Computed values

When AgGaSeTe (space group Cc) is calculated with PBEsol, the GH is 18.41 GPa, the Young's modulus (Voigt–Reuss–Hill average) is 49.60 GPa, the ν (Hill average) is 0.347, the longitudinal wave speed cL in a polycrystal is 3.648 km/s and the vt (polycrystal) is 1.764 km/s.

When ordered Mg₀.₂Hg₀.₈Se₀.₄Te₀.₆ (space group #119) is calculated with PET-MAD-S 1.6 (machine-learned potential), the GH is 10.97 GPa, the Young's modulus (Voigt–Reuss–Hill average) is 30.19 GPa, the elastic stiffness constant C11 is 60.96 GPa, the elastic stiffness constant C12 is 24.18 GPa, the elastic stiffness constant C13 is 36.92 GPa and the elastic stiffness constant C33 is 48.34 GPa.

We ran PET-OMAD-S (machine-learned potential) on MgZn₂Hg₃S₅Se (space group #8) and found that its GH is 19.05 GPa, its Young's modulus (Voigt–Reuss–Hill average) is 51.80 GPa, its maximum phonon frequency at Γ (simulation cell) is 350.3 cm⁻¹, its alloy formation enthalpy from the Cm parent compounds MgZn₅S₅Se and MgHg₅S₅Se is 6.892 meV per atom, its ν (Hill average) is 0.360 and its longitudinal wave speed cL in a polycrystal is 3.822 km/s.

We ran PET-MAD-S 1.6 (machine-learned potential) on Ca₄RuIr₃Ga₂Si₂ (space group #42) and found that its GH is 42.14 GPa, its Young's modulus (Voigt–Reuss–Hill average) is 99.49 GPa, its maximum phonon frequency at Γ (simulation cell) is 382.6 cm⁻¹, its alloy formation enthalpy from the P4mm parent compounds Ca₂Ir₂GaSi and Ca₂Ru₂GaSi is -6.168 meV per atom, its ν (Hill average) is 0.180 and its longitudinal wave speed cL in a polycrystal is 3.959 km/s.

We ran PET-MAD-S 1.6 (machine-learned potential) on YCuIn₃ (space group #107) and found that its GH is 26.28 GPa, its Young's modulus (Voigt–Reuss–Hill average) is 70.28 GPa, its elastic stiffness constant C11 is 108.7 GPa, its elastic stiffness constant C12 is 40.46 GPa, its elastic stiffness constant C13 is 61.21 GPa and its elastic stiffness constant C33 is 105.7 GPa.

We ran MACE-MPA-0 (machine-learned potential) on Ba₂Cd₂As₂O (space group #139) and found that its GH is 20.52 GPa, its Young's modulus (Voigt–Reuss–Hill average) is 53.53 GPa, its elastic stiffness constant C11 is 74.94 GPa, its elastic stiffness constant C12 is 50.93 GPa, its elastic stiffness constant C13 is 22.16 GPa and its elastic stiffness constant C33 is 75.11 GPa.

When CrAu₃ (space group #221) is calculated with PET-OMat-S (machine-learned potential), the GH is 22.26 GPa, the Young's modulus (Voigt–Reuss–Hill average) is 62.82 GPa, the elastic stiffness constant C11 is 133.7 GPa, the elastic stiffness constant C12 is 109.8 GPa, the elastic stiffness constant C44 is 33.72 GPa and the ν (Hill average) is 0.411.

We ran PET-OMAD-S (machine-learned potential) on Ga₂Ge (space group #12) and found that its GH is 6.72 GPa, its Young's modulus (Voigt–Reuss–Hill average) is 19.45 GPa, its ν (Hill average) is 0.446, its longitudinal wave speed cL in a polycrystal is 3.265 km/s, its vt (polycrystal) is 1.016 km/s and its Debye temperature from elastic constants is 131.4 K.

When BeCu₂SiS₄ (space group #121) is calculated with PBEsol, the GH is 43.04 GPa, the Young's modulus (Voigt–Reuss–Hill average) is 112.4 GPa, the elastic stiffness constant C11 is 132.2 GPa, the elastic stiffness constant C12 is 76.82 GPa and the elastic stiffness constant C13 is 78.40 GPa.

We ran PET-OMAD-S+D3(BJ) (machine-learned potential) on Zn₃Se₂Te (space group #21) and found that its GH is 26.43 GPa, its Young's modulus (Voigt–Reuss–Hill average) is 69.51 GPa, its ν (Hill average) is 0.315, its longitudinal wave speed cL in a polycrystal is 4.141 km/s, its vt (polycrystal) is 2.152 km/s and its Debye temperature from elastic constants is 250.8 K.

We ran MACE-MPA-0+D3(BJ) (machine-learned potential) on Cs₂P₂S₅O (space group #44) and found that its GH is 5.41 GPa, its Young's modulus (Voigt–Reuss–Hill average) is 14.08 GPa, its maximum phonon frequency at Γ (simulation cell) is 748.5 cm⁻¹, its alloy formation enthalpy from the Immm parent compounds CsPS₃ and CsPO₃ is 17.68 meV per atom, its ν (Hill average) is 0.302 and its longitudinal wave speed cL in a polycrystal is 2.584 km/s.

When FeNi₂MgN (space group #123) is calculated with SevenNet-l3i5 (machine-learned potential), the GH is 52.38 GPa, the Young's modulus (Voigt–Reuss–Hill average) is 140.2 GPa, the elastic stiffness constant C11 is 201.9 GPa, the elastic stiffness constant C12 is 80.34 GPa, the elastic stiffness constant C13 is 104.5 GPa and the elastic stiffness constant C33 is 391.3 GPa.

We ran PBEsol on AgGa₃As₂Se₂ (space group #115) and found that its GH is 27.34 GPa, its Young's modulus (Voigt–Reuss–Hill average) is 71.78 GPa, its elastic stiffness constant C11 is 108.4 GPa, its elastic stiffness constant C12 is 30.16 GPa, its elastic stiffness constant C13 is 51.07 GPa and its elastic stiffness constant C33 is 93.92 GPa.

When Ca4GeS5 (space group I4) is calculated with PET-OMAD-S (machine-learned potential), the GH is 37.02 GPa, the Young's modulus (Voigt–Reuss–Hill average) is 91.31 GPa, the elastic stiffness constant C11 is 125.1 GPa, the elastic stiffness constant C12 is 29.42 GPa, the elastic stiffness constant C13 is 19.41 GPa and the elastic stiffness constant C33 is 126.9 GPa.

When TiNbRh2Pt2Zn2 (space group C222) is calculated with SevenNet-l3i5 (machine-learned potential), the GH is 53.52 GPa, the Young's modulus (Voigt–Reuss–Hill average) is 147.4 GPa, the ν (Hill average) is 0.378, the longitudinal wave speed cL in a polycrystal is 4.774 km/s, the vt (polycrystal) is 2.118 km/s and the Debye temperature from elastic constants is 288.0 K.

When Pb₃ZrTi₂O₉ (space group #99) is calculated with MACE-MPA-0 (machine-learned potential), the GH is 22.74 GPa, the Young's modulus (Voigt–Reuss–Hill average) is 60.90 GPa, the elastic stiffness constant C11 is 165.0 GPa, the elastic stiffness constant C12 is 79.69 GPa, the elastic stiffness constant C13 is 49.98 GPa and the elastic stiffness constant C33 is 44.92 GPa.

We ran PET-OMat-S (machine-learned potential) on Li₃ErBi₂ (space group #164) and found that its GH is 24.67 GPa, its Young's modulus (Voigt–Reuss–Hill average) is 60.77 GPa, its elastic stiffness constant C11 is 76.64 GPa, its elastic stiffness constant C12 is 16.80 GPa, its elastic stiffness constant C13 is 22.23 GPa and its elastic stiffness constant C33 is 64.35 GPa.

We ran PET-OMat-S+D3(BJ) (machine-learned potential) on ordered Rb₂Sn₁.₅Ge₀.₅SbBi (space group #8) and found that its GH is 11.39 GPa, its Young's modulus (Voigt–Reuss–Hill average) is 29.39 GPa, its maximum phonon frequency at Γ (simulation cell) is 189.3 cm⁻¹, its alloy formation enthalpy from the P3m1 parent compounds Rb₂Sn₂SbBi and Rb₂Ge₂SbBi is 6.258 meV per atom, its ν (Hill average) is 0.291 and its longitudinal wave speed cL in a polycrystal is 2.723 km/s.

We ran SevenNet-l3i5 (machine-learned potential) on Li₂SiS₃ (space group #9) and found that its GH is 15.34 GPa, its Young's modulus (Voigt–Reuss–Hill average) is 39.34 GPa, its maximum phonon frequency at Γ (simulation cell) is 564.7 cm⁻¹, its ν (Hill average) is 0.282, its longitudinal wave speed cL in a polycrystal is 5.136 km/s and its vt (polycrystal) is 2.828 km/s.

When HgSnSe (space group P3m1) is calculated with PBEsol, the GH is 12.63 GPa, the Young's modulus (Voigt–Reuss–Hill average) is 33.05 GPa, the elastic stiffness constant C11 is 47.29 GPa, the elastic stiffness constant C12 is 9.46 GPa, the elastic stiffness constant C13 is 27.07 GPa and the elastic stiffness constant C33 is 41.92 GPa.

We ran PET-OMAD-S (machine-learned potential) on CdInPS (space group R3m) and found that its GH is 24.74 GPa, its Young's modulus (Voigt–Reuss–Hill average) is 65.32 GPa, its elastic stiffness constant C11 is 100.2 GPa, its elastic stiffness constant C12 is 42.35 GPa, its elastic stiffness constant C13 is 37.77 GPa and its elastic stiffness constant C33 is 107.9 GPa.

When Y₂Ni₂Te (space group #187) is calculated with SevenNet-0 (machine-learned potential), the GH is 25.48 GPa, the Young's modulus (Voigt–Reuss–Hill average) is 67.71 GPa, the elastic stiffness constant C11 is 93.07 GPa, the elastic stiffness constant C12 is 56.74 GPa, the elastic stiffness constant C13 is 44.80 GPa and the elastic stiffness constant C33 is 114.8 GPa.

We ran PET-OMat-S (machine-learned potential) on ErZrTi₂P₂ (space group #107) and found that its GH is 76.70 GPa, its Young's modulus (Voigt–Reuss–Hill average) is 190.0 GPa, its elastic stiffness constant C11 is 191.0 GPa, its elastic stiffness constant C12 is 98.20 GPa, its elastic stiffness constant C13 is 72.88 GPa and its elastic stiffness constant C33 is 220.1 GPa.

We ran MACE-MPA-0 (machine-learned potential) on NaSr₂InI₂Br₄ (space group #1) and found that its GH is 5.13 GPa, its Young's modulus (Voigt–Reuss–Hill average) is 13.90 GPa, its maximum phonon frequency at Γ (simulation cell) is 132.8 cm⁻¹, its alloy formation enthalpy from the R3 parent compounds NaSr₂InBr₆ and NaSr₂InI₆ is 6.227 meV per atom, its ν (Hill average) is 0.354 and its longitudinal wave speed cL in a polycrystal is 2.511 km/s.

When FeIrSi₈ (space group #65) is calculated with SevenNet-0 (machine-learned potential), the GH is 31.28 GPa, the Young's modulus (Voigt–Reuss–Hill average) is 86.68 GPa, the ν (Hill average) is 0.385, the longitudinal wave speed cL in a polycrystal is 5.670 km/s, the vt (polycrystal) is 2.449 km/s and the Debye temperature from elastic constants is 333.6 K.

We ran PBEsol on CaH2CdO2Cl2 (space group P3m1) and found that its GH is 16.41 GPa, its Young's modulus (Voigt–Reuss–Hill average) is 43.74 GPa, its elastic stiffness constant C11 is 89.18 GPa, its elastic stiffness constant C12 is 43.50 GPa and its elastic stiffness constant C13 is 30.12 GPa.

When Sr₂CaSSe₂ (space group #15) is calculated with PET-OMat-S (machine-learned potential), the GH is 29.77 GPa, the Young's modulus (Voigt–Reuss–Hill average) is 72.96 GPa, the maximum phonon frequency at Γ (simulation cell) is 218.4 cm⁻¹, the alloy formation enthalpy from the Immm parent compounds Sr₃SSe₂ and Ca₃SSe₂ is 12.66 meV per atom, the ν (Hill average) is 0.225 and the longitudinal wave speed cL in a polycrystal is 4.625 km/s.

When Ti₄Nb₃MoN₄ (space group #107) is calculated with SevenNet-l3i5 (machine-learned potential) (remark: doubtful: it relaxed to a cell whose proportions differ from the given one's by over 8%), the GH is 88.69 GPa, the Young's modulus (Voigt–Reuss–Hill average) is 230.3 GPa, the maximum phonon frequency at Γ (simulation cell) is 672.6 cm⁻¹, the alloy formation enthalpy from the P4/nmm parent compounds TiMoN and TiNbN is 57.83 meV per atom, the ν (Hill average) is 0.298 and the longitudinal wave speed cL in a polycrystal is 6.748 km/s.

When Ra₂YAsO₆ (space group #225) is calculated with PET-MAD-S 1.6 (machine-learned potential), the GH is 92.64 GPa, the Young's modulus (Voigt–Reuss–Hill average) is 222.9 GPa, the ν (Hill average) is 0.203, the longitudinal wave speed cL in a polycrystal is 5.507 km/s, the vt (polycrystal) is 3.361 km/s and the Debye temperature from elastic constants is 454.1 K.

We ran PBEsol on LuSc₃GaN₅ (space group #160) and found that its GH is 124.0 GPa, its Young's modulus (Voigt–Reuss–Hill average) is 310.2 GPa, its elastic stiffness constant C11 is 402.8 GPa, its elastic stiffness constant C12 is 125.1 GPa and its elastic stiffness constant C13 is 99.19 GPa.

When KAg₂Cu₃P₂ (space group #166) is calculated with PET-OMAD-S (machine-learned potential), the GH is 20.29 GPa, the Young's modulus (Voigt–Reuss–Hill average) is 49.82 GPa, the elastic stiffness constant C11 is 102.7 GPa, the elastic stiffness constant C12 is 41.60 GPa, the elastic stiffness constant C13 is 17.48 GPa and the elastic stiffness constant C33 is 19.10 GPa.

When LuSc3S4F4 (space group I4mm) is calculated with SevenNet-0+D3(BJ) (machine-learned potential), the GH is 44.73 GPa, the Young's modulus (Voigt–Reuss–Hill average) is 120.0 GPa, the maximum phonon frequency at Γ (simulation cell) is 419.4 cm⁻¹, the alloy formation enthalpy from the P4/nmm parent compounds ScSF and LuSF is -1.953 meV per atom, the ν (Hill average) is 0.341 and the longitudinal wave speed cL in a polycrystal is 6.050 km/s.